Calculated properties

Within r2SCAN+D3(BJ), ordered Cs₀.₂₅K₀.₇₅H (space group I4/mmm) ((001) in-plane biaxial strain of +2.4%) is found to have a lowest optical-branch frequency at the BZ center (negative for an imaginary mode) of 54.53 cm-1, a mean clamped-ion dielectric constant of 2.660, a n_avg (long-wavelength limit, mean over directions) of 1.631 and a Δn (n_e − n_o) of -0.010. Within r2SCAN+D3(BJ), Br₃F (space group Cmc2₁) is found to have a formation energy from the elements of -0.49 eV per atom. Within r2SCAN+rVV10, Nb3Co4Zn (space group R-3m) is found to have a formation energy from the elements of -0.15 eV per atom. Within BEEF-vdW, ZrRuAg₂ (space group I4/mmm) is found to have a lowest optical-branch frequency at the BZ center (negative for an imaginary mode) of 108.3 cm-1.